First-principles data

Calculations on NbMoCo6 [P-6m2] with WC yield a density of electronic states g(E) within roughly 0.2 eV on either side of the Fermi level of 0.991 states/eV per atom.
With LDA (VWN), we obtain for W3Mo3PtAg [Pmmm] a density of electronic states g(E) within roughly 0.2 eV on either side of the Fermi level of 0.687 states/eV per atom.
Calculations on NbMo [Pm-3m] with PBEsol yield a density of electronic states g(E) within roughly 0.2 eV on either side of the Fermi level of 0.559 states/eV per atom, a mean Fermi velocity ⟨vF⟩ of 8.705 10⁵ m/s, a GH of 88.54 GPa, an isotropic Young's modulus in the Voigt–Reuss–Hill (VRH) scheme of 235.8 GPa, an elastic constant C11 of 411.4 GPa and an elastic constant C12 of 145.0 GPa.
Calculations on a two-dimensional (2D) nanosheet of HfVSe2Te2 with LDA yield a density of electronic states g(E) within roughly 0.2 eV on either side of the Fermi level of 0.598 states/eV per atom, a spin polarization ratio near the Fermi energy of 69.41 % and a largest on-site spin moment of 1.271 μ_B.
Calculations on Ti2GeSi3 [C2] with PBEsol yield a density of electronic states g(E) within roughly 0.2 eV on either side of the Fermi level of 0.361 states/eV per atom.
Calculations on PbTaGe2 [Pmm2] with AM05 (remark: doubtful) yield a density of electronic states g(E) within roughly 0.2 eV on either side of the Fermi level of 0.401 states/eV per atom.
With revPBE, we obtain for Sb [Fm-3m] a density of electronic states g(E) within roughly 0.2 eV on either side of the Fermi level of 0.729 states/eV per atom and a mean Fermi velocity ⟨vF⟩ of 13.30 10⁵ m/s.
Calculations on V2MnNi [P4/mmm] with vdW-DF-cx yield a density of electronic states g(E) within roughly 0.2 eV on either side of the Fermi level of 1.288 states/eV per atom and a mean Fermi velocity ⟨vF⟩ of 2.335 10⁵ m/s.
With WC, we obtain for HfTiN2 [P4/mmm] (at 10 GPa) a density of electronic states g(E) within roughly 0.2 eV on either side of the Fermi level of 0.374 states/eV per atom and a mean Fermi velocity ⟨vF⟩ of 7.939 10⁵ m/s.
Calculations on CsCl-type ScMg with r2SCAN+SOC yield a density of electronic states g(E) within roughly 0.2 eV on either side of the Fermi level of 1.060 states/eV per atom and a mean Fermi velocity ⟨vF⟩ of 3.768 10⁵ m/s.
Calculations on HfMnGe [P-62m] with r²SCAN yield a density of electronic states g(E) within roughly 0.2 eV on either side of the Fermi level of 0.334 states/eV per atom, a spin polarization ratio near the Fermi energy of 44.90 % and a largest on-site spin moment of 3.092 μ_B.
Calculations on NbMoTe4 [P-6m2] (+3.6% biaxial strain in the (0001) plane) with PBE yield a density of electronic states g(E) within roughly 0.2 eV on either side of the Fermi level of 0.530 states/eV per atom.
With PW91+U, we obtain for KEuHfWO6 [F-43m] (at 6 GPa) (remark: doubtful) a density of electronic states g(E) within roughly 0.2 eV on either side of the Fermi level of 0.196 states/eV per atom and a spin polarization ratio near the Fermi energy of 0.86 %.
With r²SCAN, we obtain for fcc Ir [Fm-3m] a density of electronic states g(E) within roughly 0.2 eV on either side of the Fermi level of 0.894 states/eV per atom, a mean Fermi velocity ⟨vF⟩ of 8.036 10⁵ m/s and a melting point of 2316 K. When it is measured, the melting point is 2720 K (temperature on IPTS-68 scale).
With PBE, we obtain for Fe3CoTe4 [P-4m2] (biaxial ε∥ = -3%, (001) plane) a density of electronic states g(E) within roughly 0.2 eV on either side of the Fermi level of 0.943 states/eV per atom, a spin polarization ratio near the Fermi energy of -10.76 % and a largest on-site spin moment of 1.980 μ_B.
Calculations on Si4C3Ge [Pmm2] (at 4 GPa) with GFN1-xTB (tight binding) yield a density of electronic states g(E) within roughly 0.2 eV on either side of the Fermi level of 0.141 states/eV per atom.
Calculations on MgAg2In [Fm-3m] with PBE yield a density of electronic states g(E) within roughly 0.2 eV on either side of the Fermi level of 0.209 states/eV per atom and a mean Fermi velocity ⟨vF⟩ of 14.26 10⁵ m/s.
Calculations on SrAu5 [P6/mmm] with PBEsol yield a density of electronic states g(E) within roughly 0.2 eV on either side of the Fermi level of 0.335 states/eV per atom, a direction-averaged ωp of 5.899 eV, an in-plane Drude plasma frequency of 4.736 eV, a c-axis Drude plasma frequency of 7.716 eV, an orientationally averaged ρλ figure of merit of 13.81 10⁻¹⁶ Ω m² and an in-plane ρλ product of 19.83 10⁻¹⁶ Ω m².
With r2SCAN+rVV10, we obtain for MoReP2Cl2 [Cm] (biaxial ε∥ = -4.5%, (100) plane) a density of electronic states g(E) within roughly 0.2 eV on either side of the Fermi level of 0.466 states/eV per atom.
With r2SCAN+rVV10, we obtain for Mn2NiCu [R3m] a density of electronic states g(E) within roughly 0.2 eV on either side of the Fermi level of 1.189 states/eV per atom and a mean Fermi velocity ⟨vF⟩ of 2.473 10⁵ m/s.
With PBEsol, we obtain for GaAlBi2 [P3m1] (biaxial ε∥ = +1%, (0001) plane) (remark: doubtful) a density of electronic states g(E) within roughly 0.2 eV on either side of the Fermi level of 0.046 states/eV per atom.
Calculations on CdSiSeTe2 [R3m] (biaxial ε∥ = -1.2%, (0001) plane) with PBE+rVV10L (remark: doubtful: the k-mesh, or the interpolation on it, may be too coarse) yield a density of electronic states g(E) within roughly 0.2 eV on either side of the Fermi level of 0.442 states/eV per atom.
With PBE, we obtain for ZrTi2N3 [Immm] (biaxial ε∥ = +0.5%, (010) plane) a density of electronic states g(E) within roughly 0.2 eV on either side of the Fermi level of 0.430 states/eV per atom, an energy difference ΔE with respect to the unstrained lattice of 0.913 meV per atom and an average in-plane stress (tensile positive) of 2.829 GPa.
Calculations on PbSnS3 [R3m] (biaxial ε∥ = +0.8%, (0001) plane) with rev-vdW-DF2 (remark: doubtful: the average over energy may be far from the value at the Fermi level itself, and can even change the other way) yield a density of electronic states g(E) within roughly 0.2 eV on either side of the Fermi level of 0.165 states/eV per atom.